DFT results

BeO4Se (No. 152) | r2SCAN+rVV10 | lattice thermal conductivity along a at 300 K by the Boltzmann equation in r2SCAN 5.15 W/(m K) | lattice thermal conductivity along b at 300 K by the Boltzmann equation in r2SCAN 5.15 W/(m K) | lattice thermal conductivity along c at 300 K by the Boltzmann equation in r2SCAN 9.70 W/(m K) | free path beyond which half of the heat is carried at 300 K by the Boltzmann equation in r2SCAN 52.7 nm | mean lattice thermal conductivity with one isotope of each element at 300 K by the Boltzmann equation in r2SCAN 6.71 W/(m K) | share of the heat-carrying phonons' scattering that is by four-phonon collisions at 300 K by the Boltzmann equation in r2SCAN 17.7 %